Computed values

compound	symmetry	theory	enthalpy of mixing ΔH_mix from the Cmc21 end members SrCaZnAs₂ and SrCaZnBi₂ [meV/atom]
SrCaZnBiAs	Cmc21	r2SCAN+D3(BJ)-ATM	-0.313
Sr₂Ca₂Zn₂Bi₃As	Cm	BEEF-vdW	10.31